- TcOF<sub>2</sub> [Pnna]: DFT (r2SCAN) avg. Bader charge (Tc) 2.22 e, avg. Bader charge (O) -0.90 e, avg. Bader charge (F) -0.66 e
- TiNb6In2 [C2/m]: DFT (r2SCAN) avg. Bader charge (Ti) 1.01 e, avg. Bader charge (Nb) 0.04 e, avg. Bader charge (In) -0.63 e
- MoRu3P2 [Pmc21]: DFT (r2SCAN) avg. Bader charge (Mo) 0.91 e, avg. Bader charge (Ru) -0.06 e, avg. Bader charge (P) -0.37 e
- La<sub>3</sub>PtAu<sub>2</sub> [Immm]: DFT (r2SCAN) avg. Bader charge (La) 1.56 e, avg. Bader charge (Pt) -1.77 e, avg. Bader charge (Au) -1.45 e
- Ag<sub>6</sub>In [R-3]: DFT (r2SCAN) avg. Bader charge (Ag) -0.05 e, avg. Bader charge (In) 0.31 e
- Cs<sub>4</sub>Au<sub>2</sub>O [C2/m]: DFT (r2SCAN) avg. Bader charge (Cs) 0.76 e, avg. Bader charge (Au) -0.79 e, avg. Bader charge (O) -1.45 e
- Ag<sub>2</sub>HgNpO<sub>6</sub> [P-1]: DFT (r2SCAN) avg. Bader charge (Ag) 0.91 e, avg. Bader charge (Hg) 1.01 e, avg. Bader charge (Np) 2.90 e, avg. Bader charge (O) -0.95 e
- BaPt<sub>3</sub>As [Cmcm]: DFT (r2SCAN) avg. Bader charge (Ba) 1.32 e, avg. Bader charge (Pt) -0.51 e, avg. Bader charge (As) 0.19 e